monoclinic YBiS3 (No. 11); r²SCAN shifted to the HSE06 gap with spin–orbit coupling; computed blueshift of the absorption onset from the bandgap 0.35 eV; photon energy at which the direct absorption coefficient reaches 10 μm⁻¹ 2.58 eV; linear absorption coefficient (direct transitions, 589 nm) 0.00 per μm; maximum theoretical PV efficiency for a 0.5-micrometer-thick absorber (direct absorption only) 15.2 %
orthorhombic Zn2GaO2N (No. 36); r²SCAN shifted to the HSE06 gap; computed blueshift of the absorption onset from the bandgap 0.03 eV; photon energy at which the direct absorption coefficient reaches 10 μm⁻¹ 3.45 eV; linear absorption coefficient (direct transitions, 589 nm) 0.00 per μm; maximum theoretical PV efficiency for a 0.5-micrometer-thick absorber (direct absorption only) 9.3 %